Calculated properties

According to PBEsol, the point defect Al_{Sn} in monoclinic Ba2ZnSn (No. 11) (1 out of 8) has a substitution energy of 1.5 eV.
At the SevenNet-l3i5 (machine-learned potential) level, the point defect Se_{Te} in tetragonal Ga2S2Te (No. 109) (1 out of 6) shows a substitution energy of -0.3 eV.
According to PET-OMat-S (machine-learned potential), the point defect Y_{Sr} in orthorhombic strontium stannate (No. 74) (1 out of 6) has a substitution energy of -1.1 eV.
At the r2SCAN level, In substituting for Pt (next to 3 S and 3 Se) in a sheet of VPt3S4Se4 (1 in 9) shows a substitution energy of 0.0 eV.
According to rVV10, the point defect Mg_{Ca} (15-fold site) in hexagonal Ca2Ni12P7 (No. 174) (1 out of 4) (remark: doubtful: it includes the strain energy of another functional's geometry) has a substitution energy of 1.5 eV.
According to PBEsol, the point defect C_{N} in tetragonal AcZn2PN4 (No. 121) (1 out of 16) (remark: doubtful) has a substitution energy of 3.2 eV.
At the SevenNet-l3i5 (machine-learned potential) level, the point defect Rh_{Pt} in trigonal Zr2SnPtS8 (No. 164) (1 out of 4) (remark: doubtful: it includes the strain energy of another functional's geometry) shows a substitution energy of -0.1 eV.
According to MACE-MPA-0 (machine-learned potential), the point defect Pb_{Si} (site 2 of 2) in tetragonal Ti4Pt4GeSi3 (No. 121) (1 out of 6) has a substitution energy of 1.8 eV.